Calculated properties

Crystal & Symmetry & Case & Method & Remark & Result \\
\hline
elementary step SiBr₂Cl* + * → SiBr₂* + Cl* on tetragonal MoSi₂(112) with Si termination & - & - & RPBE//rev-vdW-DF2 & the saddle has no imaginary mode on a rigid slab & activation barrier from the adsorbed reactant 0.54 eV \\
F⁻-induced Ge–Si bond scission in the SiGe model cluster Ge(SiH₃)(OH)₂-SiH₃ in water & - & 1 further explicit water, etchant at 1 mol/L, associative path & ωB97M-V/SMD//B3LYP-D4 & this method missed its lab check; with so few waters the separated reactants lie too high, so the etchant seems too reactive; ωB97M-V's barriers for Ge and SiGe are far above those from measured etch rates & gas-phase electronic part of the Gibbs energy barrier at 25 °C 79.6 kJ/mol; continuum solvation part of the Gibbs energy barrier at 25 °C 29.2 kJ/mol; zero-point part of the Gibbs energy barrier at 25 °C -16.6 kJ/mol; thermal enthalpy part of the Gibbs energy barrier at 25 °C -1.4 kJ/mol; entropic (-TΔS) part of the Gibbs energy barrier at 25 °C 1.1 kJ/mol \\
B(SH)₂⁻ formation through loss of neutral SH in DEA to gaseous B(SH)₃ & - & - & B2GP-PLYP-D3(BJ)//ωB97X-D3(BJ) & not checked against measurements & thermochemical threshold energy at 0 K 3.20 eV \\
4H-silicon carbide & - & point defect B_C, 4H polytype, charge +1, spin 1, on the quasi-cubic site of C, about Cs symmetry, nucleus: C with 4 Si at 1.88 to 1.90 Å, 3.09 Å from the atom with the most spin, mean of 4 alike & PBEsol on HSE06 geometries & the ground state is unsure & isotropic ¹³C hyperfine coupling a 3.22 MHz; axial ¹³C hyperfine coupling b (A∥ = a + 2b) 2.71 MHz; net spin on the atom (in its Voronoi cell) 0.066 electrons \\
one N atom replacing one O atom in amorphous In-Ga oxide (In:Ga atomic ratio 3:1) & - & fourfold O site in the pristine host, with Ga at 1.85 Å and In at 2.17, 2.31 and 2.32 Å & HSE06 & a learned potential made the glass; not checked against measurements, and a related check on crystals missed; one site in one model & reaction energy of filling the O vacancy (negative if favourable) (from ½N2, charge 0 when empty and -1 when filled, Fermi level at the conduction band minimum) 0.19 eV; reaction energy of filling the O vacancy (negative if favourable) (from ½N2, charge +2 when empty and -1 when filled, Fermi level at the conduction band minimum) 0.16 eV \\
Co(acac)2 on Co(0001) & - & acac: acetylacetonate & RPBE//rev-vdW-DF2 & the same calculation in rev-vdW-DF2 missed its lab check & adsorption energy (negative if bound) 1.26 eV; formation energy (against Co(s), CH4(g), H2O(g) and H2(g)) 14.31 eV \\
H/Si(111) at a coverage of one H on every top-layer Si atom & - & etch step (*Si)SiF3 + HF(g) + H2O(g) → *SiH + H2O(g) + SiF4(g) (HF breaking the last Si-Si back bond, with H2O as the proton's relay), cell area 1.15 nm² & HSE06-D3(BJ)//r2SCAN+rVV10 & not checked against measurements & co-adsorption energy of both molecules before reaction (negative if bound) -0.74 eV; reaction energy (from the separated reactants to the separated products) -0.97 eV; reaction energy (from the separated reactants to the adsorbed products, before desorption) -1.32 eV; desorption energy of both gaseous products 0.36 eV \\
glassy SiO₂ & - & reaction Si-O + CH3OH → Si-OCH3 + H-O of one molecule with one Si-O bond, at a typical Si–O–Si linkage of 126°, breaking bond 1.63 Å, target Si bonded to 4 O, leaving O to 2 Si & rev-vdW-DF2 on r2SCAN+rVV10 geometries & barely checked against measurements; a learned potential made the glass; probably about 0.2 eV too low, to judge by coupled cluster on molecules; the highest of 2 saddles & transition-state energy (relative to the free gas and the empty glass) 1.32 eV; activation barrier (from the molecule's lowest state beside the bond) 1.02 eV \\
gas-phase reaction WHBr4 → WBr3 + HBr & - & - & PBE0-D3(BJ) & not checked against measurements; the products need a change of spin & activation enthalpy at 298 K (one step) 190.5 kJ/mol; activation entropy at 298 K and 1 bar (one step) 25 J/(mol K) \\
CHCHCHCC(ads) → CHCHCH(ads) + C2(ads) on PtSi(011) with Si termination, axes b < a < c & - & - & harmonic transition-state theory on r2SCAN+rVV10//rev-vdW-DF2 & the same calculation in rev-vdW-DF2 missed its lab check on barriers; the surface itself rearranges & log10 of the forward rate constant in s⁻¹ (200 °C) -8.7; log10 of the forward rate constant in s⁻¹ (300 °C) -4.8; log10 of the forward rate constant in s⁻¹ (400 °C) -2.0 \\
TMA precursor adsorbed on bare GaN(101̄0) & - & not dissociated, surface concentration 1.01E14 cm-2 & RPBE-D3//r2SCAN+rVV10 & not checked against measurements; partly dissociated, with a bond stretched by over 18%; at best metastable, as a reacted form is lower in r2SCAN+rVV10 & adsorption energy (against half a free Al2Me6 molecule) -1.69 eV \\
glassy Al₂O₃ & - & reaction Al-O + H2O → Al-OH + H-O of one molecule with one Al-O bond, before reaction, with the molecule by one 1.72 Å bond chosen for a low TS, which joins the attacked Al (4 O neighbours) and the leaving O (3 Al neighbours, at 127° and 148° to the bond) & r2SCAN+rVV10 & a learned potential made the glass; other bonds change too & Bader charge of the attacked Al 2.48 e; Bader charge of the leaving O -1.61 e; Bader charge of the molecule's O -1.43 e; Bader charge of the transferred H 0.66 e \\
B2 MgAu & Pm3̄m & r2SCAN-relaxed structure & HSE06 + Boltzmann transport with a constant mean free path & not checked against measurements & transverse orbital magnetoresistance Δρ/ρ (averaged over three axes, with field times mean free path at 100 T nm) 0.62 %; transverse orbital magnetoresistance Δρ/ρ (averaged over three axes, with field times mean free path at 1000 T nm) 19 %; longitudinal orbital magnetoresistance Δρ/ρ (averaged over three axes, with field times mean free path at 100 T nm) 0.17 %; longitudinal orbital magnetoresistance Δρ/ρ (averaged over three axes, with field times mean free path at 1000 T nm) 5.9 % \\
monoclinic HfO2 & P21/c & vacancy of Hf next to interstitial H, charge -3, atom: O with 1 H at 0.99 Å and 2 Hf at 2.07 to 2.15 Å, 1.0 Å from the defect & HSE06 ΔSCF on r2SCAN geometries & such values missed their lab check & core-level O 1s binding-energy shift (relative to the same site in the perfect crystal) 0.49 eV; core-level O 1s binding-energy shift (relative to the mean over O's sites in the perfect crystal) 0.23 eV \\
the reaction Ru(cymene)(chd)(g) + 5 H2(g) → Ru(s) + 8 C2H4(g) & - & chd: 1,3-cyclohexadiene, cymene: p-cymene & ωB97M-V with measured sublimation enthalpies & this method missed its lab check & reaction enthalpy at 298 K 2.48 eV \\
amorphous Si4O5N2 & - & one H2 molecule, at one cell's lowest site, centred 3.17 Å from the nearest atom of the undisturbed glass, closest contact H to O 2.89 Å & r2SCAN+rVV10 & not checked against measurements; a learned potential made the glass & solution energy (from the free gas, negative if bound) -0.15 eV; zero-point correction to the solution energy 0.05 eV \\
amorphous phase of In-Ga-Zn-O with 5:1:6 cation stoichiometry & - & O atom (bonded to 4 In; 2.27 Å from the defect) at an O vacancy holding one H (charge -1; as H on metal; the missing O was bonded to 4 In; nearest metals In at 1.7 Å, In at 2.2 Å, In at 2.3 Å, In at 2.6 Å and In at 3.7 Å) & HSE06 on r2SCAN geometries & such values missed their lab check; a learned potential made the glass; it may ionize in a larger cell; metals trap two of the electrons, and in HSE06 such forms are almost never as stable as charge +1 & quadrupole coupling C_Q of ¹⁷O -2.24 MHz \\
B2 LuZn & Pm3̄m & - & PBEsol + Boltzmann transport with electron-phonon scattering & the same calculation in r2SCAN missed its lab check on Hall coefficients for a constant mean free path; may not be converged & ordinary weak-field Hall coefficient at 295 K (negative if electron-like) -0.164 ×10⁻¹⁰ m³/C; phonon-limited Hall mobility at 295 K 0.60 cm²/(V s) \\
loss of one F atom from adsorbed CH₃F to the surface, forming CH₃* and F*, on Si-terminated NiSi₂(111) & - & - & optB88-vdW//rev-vdW-DF2 & not checked against measurements & reaction energy (each species adsorbed separately) -2.74 eV \\
amorphous Ta2O5 with 4.7 OH per nm² & - & reaction [C2H5O]* + MoO2Cl2 → Cl* + [C2H5O]MoO2Cl at a full inhibitor layer of ethanol (bound by EtOH + OH* → C2H5O* + H2O; 4.7 per nm²), less one molecule per cell,, 1.27 nm² cell & rev-vdW-DF2//r2SCAN+rVV10 & not checked against measurements; in the adsorbed product the ligand only bridges to the surface; one patch of a glass that a learned potential made; the slab has a lower form & reaction energy (from the separated reactants to the adsorbed products) -0.62 eV \\
beta-gallium(III) oxide & C2/m & point defect Oᵢ, lowest-energy structure taken separately for each charge & HSE06 & not checked against measurements & relaxation volume (charge +1, Fermi level at the valence band top) 9.4 Å³; relaxation volume (charge +1, Fermi level at the conduction band bottom) 16.8 Å³ \\
underdense amorphous InGaZnO₄ of density 5.24 g/cm³ & - & O atom (neighbours Zn at 1.91 Å (which has 4 O), Zn at 1.97 Å (4 O), In at 2.11 Å (6 O)), melt-quench model no. 3, without defects & r2SCAN ΔSCF & not checked against measurements; a learned potential made the glass & core-level O 1s binding-energy shift (relative to its element's mean in the defect-free film) -0.76 eV \\
HZO & P2₁ & point defect Pᵢ, chemically ordered alloy & DD-RSH-CAM & - & distance from the P atom to its nearest neighbour, O (charge +5) 1.67 Å; distance from the P atom to its nearest neighbour, O (charge +3) 1.56 Å; distance from the P atom to its nearest neighbour, O (charge +1) 1.63 Å; distance from the P atom to its nearest neighbour, O (charge -1) 1.68 Å \\
single Cu adatom on suspended graphene with a six-atom vacancy formed by removing one hexagonal ring & - & - & r2SCAN+rVV10 & not checked against measurements; the atom falls into the opening, which then holds it; leaving the opening costs more & barrier to pass through the sheet from where it lands 0.00 eV \\
gas-phase reaction Si(NMe2)3(OEt) → SiH(NMe2)3 + MeCHO & - & - & ωB97M(2)//PBE0-D3(BJ) & not checked against measurements & activation enthalpy at 298 K (one step) 298.1 kJ/mol \\
dissociative ionization of gaseous InH₂(NH₂) into InH(NH₂) + H⁺ + 2 e⁻ by electron impact & - & - & ωB97M-V//ωB97X-D3(BJ) & not checked against measurements & thermochemical threshold energy at 0 K 16.55 eV \\
gas-phase reaction B2H6 → 2 BH3 & - & - & CCSD(T)//PBE0-D3(BJ) & not checked against measurements & dissociation enthalpy at 298 K 160.9 kJ/mol \\
amorphous phase of In-Ga-Zn-O with 1:3:2 cation stoichiometry & - & O atom (bonded to 2 Ga and 1 Zn at 1.86 to 1.98 Å) (the lower in coupling of 2 such), melt-quench model no. 4, without defects & HSE06 on r2SCAN geometries & such values missed their lab check; a learned potential made the glass & quadrupole coupling C_Q of ¹⁷O 3.80 MHz \\
O-vacancy defect in an a-In-Ga-O film composition of In:Ga = 1:1 (atomic) & - & mean of the samples & HSE06 & a learned potential made the glass; not checked against measurements; the RPA puts such levels lower in energy & transition level below conduction band (+2/0, between each charge's most stable site) -0.25 eV \\
additional nickel atom in the amorphous Al₂O₃ matrix & - & defect charge -1, EF at mid-gap, mean over cells (lowest-energy site in each) & HSE06 on r2SCAN geometries & not checked against measurements; a learned potential made the glass & solution energy (against a free Ni atom) 0.67 eV \\
clean anatase TiO₂(101) & - & N atom (in C6H18HfN3; bonded to 2 C and Hf) of the adsorbed product of the step Hf(NMe2)4 → Hf(NMe2)3* + NMe2*, coverage 0.86 × 10¹⁴ cm⁻² & r2SCAN ΔSCF on r2SCAN+rVV10 geometries & its lab check passed, but had no case like this; the product may have lower forms & core-level N 1s binding energy (from the vacuum level of the adsorbate-free surface, calibrated to one measured line) 403.30 eV \\
gas-phase reaction Sn(OH)2 → Sn(OH) + OH & - & - & PBE0-D3(BJ) & - & Sn-O distance to the leaving ligand in the reactant 1.989 Å; total Wiberg-Mayer bond order to the leaving ligand 0.84; relaxed force constant of the bond that breaks 290 N/m; Bader charge on the leaving ligand in the reactant -0.67 e; electronic dissociation energy to unrelaxed fragments 408 kJ/mol \\